First-principles data

Q: What does DFT-r2SCAN give for an In atom (bonded to 5 O; 3.41 Å from the defect) at an O vacancy holding one H (charge +1; as H on metal; the missing O was bonded to 1 In and 2 Zn; nearest metals Zn at 1.9 Å, In at 1.9 Å, Zn at 2.4 Å, In at 3.4 Å and In at 3.5 Å) in non-crystalline In-Zn oxide of metal composition In:Zn = 2:1 (remark: not checked against measurements; a learned potential made the glass; without the cell's charged background, about 0.2 eV higher per unit of positive charge; with the core hole its sign may differ)?
A: The initial-state In 1s core-level binding energy shift relative to the In average in the defect-free film is 0.40 eV and the initial-state contribution to the In 1s binding energy shift, referenced to the same atom with no defect present is 0.04 eV.